DFT results

formula & space group & system & method & remark & result \\
\hline
freestanding (011)-oriented monoclinic Hf$_{0.5}$Zr$_{0.5}$O$_{2}$ (P21/c) thin film with a thickness of 8 cation layers & - & Hf and Zr in alternate planes, in-plane lattice relaxed, with areas as cut, bare & PBEsol on r2SCAN+rVV10 geometries & not checked against measurements & surface energy σ (mean of both faces) 1.5 J/m²; ΔE vs. bulk monoclinic (P21/c) 450.9 meV per cation; magnitude of the vacuum potential step across the slab 0.01 eV \\
attack of OH⁻, accompanied by N(CH$_{3}$)$_{4}$⁺, that cleaves the Si–O bond of Si(OSiH$_{3}$)$_{2}$F-OSiH$_{3}$ (a molecular model of SiO$_{2}$) in water & - & 3 further explicit waters, etchant at 1 mol/L, its parts already together, associative path & PBE0-D3(BJ)/SMD//B3LYP-D4 & this method missed its lab check; the change with temperature is unreliable & decadic logarithm of the Eyring–Polanyi rate per bond in s⁻¹ at 80 °C with the pre-formed etchant complex at 1 mol dm⁻³ 4.8 \\
layer of adsorbed SiCl on Mo/Si-terminated tetragonal MoSi$_{2}$(110) & - & 1.25 nm² cell & RPBE//rev-vdW-DF2 & not checked against measurements & coverage-dependent average formation energy per adsorbate, θ = 0.8 nm⁻², relative to SiH$_{4}$, HCl and H$_{2}$ in the gas phase -1.12 eV; coverage-dependent average formation energy per adsorbate, θ = 3.2 nm⁻², relative to SiH$_{4}$, HCl and H$_{2}$ in the gas phase -0.99 eV; coverage-dependent average formation energy per adsorbate, θ = 5.6 nm⁻², relative to SiH$_{4}$, HCl and H$_{2}$ in the gas phase -0.97 eV; coverage-dependent average formation energy per adsorbate, θ = 7.2 nm⁻², relative to SiH$_{4}$, HCl and H$_{2}$ in the gas phase -0.93 eV; coverage-dependent average formation energy per adsorbate, θ = 8.0 nm⁻², relative to SiH$_{4}$, HCl and H$_{2}$ in the gas phase -0.82 eV \\
NbPd2 & Immm & - & PBEsol + Boltzmann transport & the same calculation in r2SCAN missed its lab check & electron-phonon resistivity at 295 K along [100] 8.49 micro-ohm cm; electrical resistivity due to phonon scattering at 295 K, current along b 9.45 micro-ohm cm; phonon-limited electrical resistivity along c at 295 K 19.2 micro-ohm cm; direction-averaged phonon-limited resistivity at 295 K 10.9 micro-ohm cm \\